Simulation summary

When Ag3AsO4 in P-43n is calculated with r2SCAN (remark: has imaginary modes), the minimum phonon frequency (negative if imaginary) is -28 cm-1.
When Ac3O4Br in Cmcm is calculated with r2SCAN (remark: has imaginary modes), the minimum phonon frequency (negative if imaginary) is -9 cm-1, the max. phonon frequency is 538 cm-1 and the highest zone-center longitudinal optical phonon frequency is 504 cm-1.
We ran r2SCAN on thallium copper tantalum sulfide (TlCu2TaS4) in Ama2 (remark: has imaginary modes) and found that its minimum phonon frequency (negative if imaginary) is -25 cm-1, its max. phonon frequency is 436 cm-1 and its highest zone-center longitudinal optical phonon frequency is 435 cm-1.
When PtIn7GeO8 in F-43m is calculated with r2SCAN (remark: has imaginary modes), the minimum phonon frequency (negative if imaginary) is -328 cm-1.
We ran r2SCAN on lithium beryllium zirconium fluoride (Li6BeZrF12) in I4_1/amd (remark: has imaginary modes) and found that its minimum phonon frequency (negative if imaginary) is -88 cm-1 and its max. phonon frequency is 848 cm-1.
When silver zirconium fluoride (Ag3ZrF7) in Cm is calculated with r2SCAN (remark: has imaginary modes), the minimum phonon frequency (negative if imaginary) is -12 cm-1, the max. phonon frequency is 554 cm-1 and the highest zone-center longitudinal optical phonon frequency is 554 cm-1.
When V(C4O4)F·2H2O in P2_1/c is calculated with r²SCAN+U+rVV10 (remark: has imaginary modes), the minimum phonon frequency (negative if imaginary) is -25 cm-1, the max. phonon frequency is 3371 cm-1 and the highest zone-center longitudinal optical phonon frequency is 3371 cm-1.
We ran r²SCAN+U on CrB2O4 in C2/c (remark: has imaginary modes) and found that its minimum phonon frequency (negative if imaginary) is -159 cm-1, its max. phonon frequency is 1236 cm-1 and its highest zone-center longitudinal optical phonon frequency is 1230 cm-1.